r2SCAN+rVV10 predicts that an Yb$_3$Si$_5$(10-10) [P-62m]/LaAsTe(101) [Pnma] junction has a minimum distance across the interface d$_{min}$ of 3.07 Å and an interface dipole of -0.436 eV.
r2SCAN+rVV10 with HSE06 band edges gives UN$_2$(110) [Fm-3m] with a TiO$_2$(101) [I4$_1$/amd] overlayer a valence band step from UN$_2$ to TiO$_2$ of -1.94 eV and a conduction band step from UN$_2$ to TiO$_2$ of 0.307 eV.
r2SCAN+rVV10 predicts that Ni(111) on LaScO3(100) (orthorhombic perovskite structure) (remark: this method failed a lab check: a work of adhesion's change between two substrates) has a work of separation of 1.54 J/m^2, a W$_{adh}$ (upper limit 2 × metal surface energy) of 1.54 J/m^2 and a Young's contact angle of 112 °.
r2SCAN+rVV10 with HSE06 band edges gives Pm-3m HoRh(110) on Fm-3m RbCl(110), fit 4 (remark: this method failed a lab check: a barrier's change between two metals on one substrate; 4f levels left out) a Schottky barrier Φ$_n$ of 0.936 eV and a Schottky barrier Φ$_p$ of 5.36 eV.
r2SCAN+rVV10 gives P63/mmc Hf2S(0001) on Pnma PtSi(011) a work of separation of 4.25 J/m^2, a minimum distance across the interface d$_{min}$ of 2.60 Å and a V$_{CPD}$ of -0.514 eV.
r2SCAN+rVV10 predicts that a SrAu$_2$O$_4$(110) [I4$_1$/a]/GaAs(110) [F-43m] junction has a work of separation of 2.00 J/m^2, a minimum distance across the interface d$_{min}$ of 1.80 Å and an interface dipole of 0.128 eV.
r2SCAN+rVV10 gives the Y$_2$SiO$_5$(−111)–Pd(111) interface (remark: this method failed a lab check: a work of adhesion's change between two substrates) a work of separation of 1.20 J/m^2, a W$_{adh}$ (upper limit 2 × metal surface energy) of 1.20 J/m^2 and a Young's contact angle of 112 °.
r2SCAN+rVV10 predicts that an Al(111) [Fm-3m]/Al$_4$C$_3$(0001) [R-3m] junction (remark: this method failed a lab check: work of separation) has a work of separation of 0.931 J/m^2.
r2SCAN+rVV10 predicts that a ZrCoBi(100) [F-43m]/AgGaSe$_2$(101) [I-42d] junction, fit 2 has a work of separation of 1.45 J/m^2, a minimum distance across the interface d$_{min}$ of 2.26 Å and an interface dipole of -1.37 eV.
r2SCAN+rVV10 with HSE06 band edges gives 1L-MoSeTe/1L-PtSeS a conduction band step from PtSeS to MoSeTe of 1.00 eV.
r2SCAN+rVV10 predicts that a LaB$_6$(111) [Pm-3m]/AlAs(110) [F-43m] junction has a minimum distance across the interface d$_{min}$ of 2.12 Å and an interface dipole of -0.747 eV.
r2SCAN+rVV10 with HSE06 band edges gives ZnTe(100) [F-43m] with a LiI(100) [Fm-3m] overlayer a valence band step from ZnTe to LiI of -1.67 eV and a conduction band step from ZnTe to LiI of 1.26 eV.
r2SCAN+rVV10 gives a KYS$_2$(10-11) [R-3m]/MoTe$_2$(0001) [P6$_3$/mmc] junction, fit 2 a work of separation of 0.233 J/m^2, a minimum distance across the interface d$_{min}$ of 3.34 Å and an interface dipole of -0.806 eV.
r2SCAN predicts that 2H-copper aluminum oxide (P6$_3$/mmc, No. 194) has a shear elastic modulus of 89 GPa and a Young's modulus E of 230 GPa.
r2SCAN+rVV10 with HSE06 band edges predicts that GaO$_2$H(100) [Pnma] with a Cs$_2$HgO$_2$(001) [I4/mmm] overlayer has a valence band step from GaO$_2$H to Cs$_2$HgO$_2$ of 4.32 eV and a conduction band step from GaO$_2$H to Cs$_2$HgO$_2$ of 2.20 eV.
r2SCAN with HSE06 band edges predicts that the PtW–amorphous SiO$_2$ interface (remark: a learned potential made the glass; doubtful) has a Schottky barrier Φ$_p$ of 4.54 eV.
r2SCAN+rVV10 with HSE06 band edges gives RbLaS2(10-14) [R-3m] contacted by Au(100) [Fm-3m], lattice match 3 (remark: this method failed a lab check: a barrier's change between two metals on one substrate) a Schottky barrier Φ$_n$ of 1.21 eV and a Schottky barrier Φ$_p$ of 2.22 eV.
r2SCAN+rVV10 with HSE06 band edges gives I41/amd CaCrO4(100) on P-1 Te3SeO8(001) a valence band step from Te$_3$SeO$_8$ to CaCrO$_4$ of -0.679 eV and a conduction band step from Te$_3$SeO$_8$ to CaCrO$_4$ of -1.04 eV.
r2SCAN+rVV10 gives a Zr$_2$InN(0001) [P6$_3$/mmc]/ThRh$_3$(111) [Pm-3m] junction a work of separation of 4.51 J/m^2, a minimum distance across the interface d$_{min}$ of 2.57 Å and a V$_{CPD}$ of 0.689 eV.
r2SCAN predicts that the Co$_3$Au–amorphous Al$_2$O$_3$ interface (remark: a learned potential made the glass; this method failed a lab check: effective work function on HfO₂) has a Φ$_m$,eff of 4.64 eV.
r2SCAN+rVV10 with HSE06 band edges gives F-43m CdTe(110) on Pbam Ca2SnO4(101) a valence band step from Ca$_2$SnO$_4$ to CdTe of 1.88 eV and a conduction band step from Ca$_2$SnO$_4$ to CdTe of -1.30 eV.
r2SCAN+rVV10 gives 1L-PtSSe/1L-MoSe$_2$ a binding energy E$_b$ of 16.1 meV Å⁻², a separation between the two sheets of 3.52 Å and an interface dipole of 0.0438 eV.
r2SCAN+rVV10 gives 1L-SnS/1L-GeI$_2$ a binding energy E$_b$ of 13.8 meV Å⁻², a separation between the two sheets of 3.56 Å and an interface dipole of 0.0867 eV.
r2SCAN+rVV10 predicts that R-3 ScCl3(0001) on P63/mmc WSe2(0001) has a work of separation of 0.212 J/m^2, a minimum distance across the interface d$_{min}$ of 3.58 Å and an interface dipole of -0.0288 eV.